First-principles data

PET-MAD-S 1.6 (machine-learned potential) predicts that Cs₃KGaI₅ (P1) has an incompressibility of 8 GPa.